Computed values

Zn2BaAsSb (space group #129) by r2SCAN+SOC (remark: doubtful: it includes the strain energy of another functional's geometry) -> E_f -0.63 eV/atom
β-PtO2 (space group #58) by LDA (remark: doubtful: it includes the strain energy of another functional's geometry) -> E_f -0.89 eV/atom [measured: PtO2 (phase not stated): formation enthalpy -133.3 kJ/mol, or -0.4605 eV/atom]
GaMn4Ge (space group #63) by HSE06 (remark: doubtful: it includes the strain energy of another functional's geometry) -> E_f -0.03 eV/atom
Sn6CuAu7Pd2 (space group #6) by LDA (remark: doubtful: it includes the strain energy of another functional's geometry) -> E_f -0.18 eV/atom
CsRbAs3 (space group Fmmm) by PBEsol+D3(BJ) (remark: doubtful: it includes the strain energy of another functional's geometry) -> E_f -0.35 eV/atom
La2Rh2Bi (space group P4/mbm) by PBEsol -> E_f -0.74 eV/atom
Ag2B2TeSe3 (space group P1) by LDA (remark: doubtful: it includes the strain energy of another functional's geometry) -> E_f 0.06 eV/atom
GeSiN2O (space group #9) by r2SCAN -> E_f -1.28 eV/atom
ZrBi (space group P213) by PBEsol -> E_f -0.48 eV/atom
Sn2GeTe2Se2 (space group #12) by AM05 (remark: doubtful: it includes the strain energy of another functional's geometry) -> E_f -0.21 eV/atom
Mo2V2Si7Ge (space group #8) by AM05 (remark: doubtful: it includes the strain energy of another functional's geometry) -> E_f -0.57 eV/atom
Al2Pt3 (space group #194) by PBEsol -> E_f -0.86 eV/atom
ThCr2Si2-type Co2RbSe2 (space group #139) by PET-OMat-S (machine-learned potential) (remark: doubtful: it relaxed to a cell whose proportions differ from the given one's by over 8%) -> E_f -0.47 eV/atom
ordered Hf0.5Ti0.5N (space group #194) by r2SCAN+SOC (remark: doubtful: it includes the strain energy of another functional's geometry) -> E_f -1.88 eV/atom
NiB (space group #63) by SevenNet-l3i5 (machine-learned potential) -> E_f -0.26 eV/atom [measured: formation enthalpy -46.4 kJ/mol, or -0.24 eV/atom (orthorhombic, 298 K)]
AlAgSiSe4 (space group #82) by LDA (remark: doubtful: it includes the strain energy of another functional's geometry) -> E_f -0.48 eV/atom
Ti4Cd3MgN8 (space group #1) by r2SCAN -> E_f -1.05 eV/atom
AlCu2Zr5 (space group #139) by r2SCAN -> E_f -0.21 eV/atom
Si4AsN3O2 (space group #1) by HSE06 -> E_f -1.34 eV/atom
Ga8PAs6Sb (space group #8) by TM (remark: doubtful: it includes the strain energy of another functional's geometry) -> E_f -0.27 eV/atom
CuRb5Sb2 (space group #166) by SevenNet-0 (machine-learned potential) -> E_f -0.31 eV/atom
Li8Ca2As3P (space group #6) by LDA (remark: doubtful: it includes the strain energy of another functional's geometry) -> E_f -0.93 eV/atom
NbLuSr2O6 (space group #14) by MACE-MPA-0 (machine-learned potential) -> E_f -3.27 eV/atom
ordered Hf0.5Zr1.5Se3 (space group #146) by SG4 (remark: doubtful: it includes the strain energy of another functional's geometry) -> E_f -1.35 eV/atom